Computed values

We ran DFT (PBEsol) on ordered K0.5Li0.5TaO3 in Fm-3m (remark: doubtful: the cell and its end members may not have kept one structure) and found that its ΔH_mix relative to KTaO3 (Pm-3m) and LiTaO3 (Pm-3m) is 3.352 meV/atom.